Within r2SCAN, zirconium carbosulfide MAX phase (space group P63/mmc) is found to have a surface energy of the most stable facet and termination of 1.70 J/m^2 and an electron work function for the energetically most favorable surface orientation and termination of 5.11 eV.